DFT results

crystal, theory, remark, E^f [eV]
three-coordinate oxygen vacancy neighboring scandium in HfO₂ at a relative chemical potential Δμ(O) of −2.6 eV, "r2SCAN (Freysoldt)", Fermi level 2 eV below the conduction edge, 2.32